Calculated properties

* YGe₃ (space group Cmcm), biaxial ε∥ = +2%, (100) plane: PBEsol average volume per atom 20.5 Å³ per atom
* Mg₄Ag₂Au₄InHg (space group P2/m): PBEsol average volume per atom 17.9 Å³ per atom